First-principles data

MACE-MPA-0 (machine-learned potential) run on BeZnSe2 (No. 115) finished: energy relative to the composition-weighted average of ZnSe and BeSe in their F-43m forms = 26.36 meV atom⁻¹